Calculated properties

amorphous oxide of In and Ga in the atomic ratio 1:5, O atom (bonded to 1 In and 2 Ga; 2.47 Å from the defect) at an O vacancy (charge +2; the missing O was bonded to 1 In and 2 Ga; nearest metals In at 2.3 Å, Ga at 2.5 Å, Ga at 2.9 Å, Ga at 3.1 Å and Ga at 3.3 Å) | HSE06 on r2SCAN geometries (remark: such values missed their lab check; a learned potential made the glass; includes a lasting rearrangement of the glass) | oxygen-17 quadrupolar coupling C_Q 6.47 MHz
amorphous InGaZnO₄ with a low mass density of 5.24 g cm⁻³, Ga atom (neighbours O at 1.84, 1.84 and 1.89 Å; nearest metal Zn at 2.83 Å; 1.85 Å from the defect) with the most spin in its sphere at an O vacancy holding one H (charge 0; as H on metal; the missing O was bonded to 2 In, 1 Ga and 1 Zn; nearest metals Zn at 1.7 Å, Ga at 1.9 Å, In at 2.3 Å, In at 2.6 Å and In at 3.9 Å) | DFT-r2SCAN (remark: a learned potential made the glass; this form is never the stable one in HSE06) | atomic s spin population ρ_s in the PAW sphere 0.082 electrons | p-orbital spin population in the atom's PAW sphere 0.091 electrons | net spin of d character in the atom's projector augmented-wave sphere 0.008 electrons
rutile GeO₂ (P4₂/mnm), pair made of a N atom occupying an O lattice site and a N atom occupying an O lattice site, in its lowest form at each charge | DFT-r2SCAN (remark: its two charges lie on unlike sites or axes; not checked against measurements) | (2+/0) defect level above the top of the valence band 0.40 eV | pressure coefficient of ε(+2/0) − E_V -25 meV/GPa | pressure dependence of the (+2/0) level depth below E_C, d(E_C − E_T)/dP 76 meV/GPa
GeS₂ in the amorphous state, reaction Ge-S + HBr → Ge-Br + H-S of one molecule with one Ge-S bond, at one 2.27 Å bond picked as typical, with the attacked Ge bonded to 4 S, and the leaving S to 2 Ge at an angle of 82° to the bond | transition-state theory on r2SCAN+rVV10 (remark: not checked against measurements; a learned potential made the glass; rough, as the saddle's unstable mode wasn't resolved; no tunnelling or back reaction) | log10 of the pre-exponential factor in s⁻¹ at 900 °C, including the zero-point contribution 12.4
Al (Fm-3m), silver as a solute on the (111) face, unreconstructed, with the B step (close-packed, with a triangular microfacet), on the vicinal (332) surface with terraces 13.1 Å wide, one Ag per 8.5 Å of step, with Ag attached to the step as an adatom | DFT-PBEsol | vertical position with respect to the bulk-terminated step edge (positive upward) -0.26 Å | Δx from the unrelaxed step edge (+x towards the lower terrace) 2.11 Å | minimum Ag-Al distance 2.57 Å
single HF molecule on free-standing graphene with a 6-atom ring vacancy | RPBE-D3(0) on r2SCAN+rVV10 geometries (remark: r2SCAN+rVV10 missed its lab check on the few such cases measured; one such state, which may not be the lowest) | energy change on dissociative chemisorption from the free gas -3.96 eV
HF₂⁻-induced splitting of the Hf–O bond in a water-solvated hafnium silicate cluster (Hf(OSiH₃)₂(OH)-OSiH₃), 3 further explicit waters, etchant at 1 mol/L, a path on which the metal first binds the new group | LC-ωPBE-D3(BJ)/SMD//B3LYP-D4 (remark: this method missed its lab check; the change with temperature is unreliable; the metal has fewer neighbors than in many solids, so may react far more easily than its film; the metal may hold too few waters; ωB97M-V's barriers on metals are below measured ones; forms with a further bridge, which can be much lower, were left out) | log₁₀(k_TST/s⁻¹) per bond (80 °C, [etchant] = 1 M) 3.2
(Mg, Zr)-codoped Al₀.₇₅Sc₀.₂₅N in the rocksalt structure (8.33% and 8.33% of cation sites, respectively), stress-free, one quasi-random Al28Sc12Zr4Mg4N48 cell | r2SCAN+rVV10 (remark: this method missed its lab check) | energy above the wurtzite phase 59.4 meV per formula unit
4H-SiC, pair made of a Ti atom occupying a Si lattice site and a P atom occupying a C lattice site, 4H polytype, charge +1, on the C site with 4 Si at 1.89 Å and the Si site with 4 C at 1.88 to 1.89 Å, atom: Ti with 4 C at 1.98 to 2.31 Å, 1 P at 2.39 Å and 3 Si at 2.64 Å, part of the defect | DFT-r2SCAN | ground-state Bader charge of Ti 1.69 e
α-cristobalite SiO2(101) with 4.9 single silanols per nm², reaction O-Al(iBu)2* + H2O → O-Al(iBu)(OH)* + isobutane (co-reactant's ligand exchange; following O-H* + Al(iBu)3 → O-Al(iBu)2* + isobutane; the grafted Al is bonded to one O and one OH of the surface), 1.63 nm² cell | HSE06-D3(BJ)//r2SCAN+rVV10 (remark: not checked against measurements; includes a rearrangement of the surface) | energy change on reactant adsorption (adsorbed minus separated) -0.93 eV
clean TiO₂ anatase (101), ordered monolayer of the carboxylic acid C7H5F9O2 (R-COOH → RCOO* + H*, R = 1H,1H,2H,2H-perfluorohexyl, H* on a surface anion), 2.58 molecules per nm², 1 per cell | optB88-vdW on rev-vdW-DF2 geometries (remark: not checked against measurements) | average reaction energy per adsorbate (uncoated surface and gas as reference, negative = favourable) -2.16 eV
GaP, pair made of a missing P atom and a Te atom occupying a P lattice site, charge +1, spin 1/2, about C1 symmetry, nucleus: Ga with 3 P at 2.37 to 2.38 Å, with the most spin | r2SCAN on HSE06 geometries (remark: this charge is never the stable one) | site spin magnetisation (Voronoi-cell integration) 0.389 electrons